DFT results

## Sb3Te2Se2 (C2/m)
r²SCAN+rVV10 results
spin polarisation of the current, negative for the minority spin: 0.00 %
root-mean-square Fermi velocity: 7.48 10⁵ m/s
lowest plasma frequency of any direction: 2.85 eV
resistivity times mean free path: 21.8 10⁻¹⁶ Ω m²
resistivity times mean free path, along the best axis: 14.9 10⁻¹⁶ Ω m²
resistivity times mean free path, along the worst axis: 41.7 10⁻¹⁶ Ω m²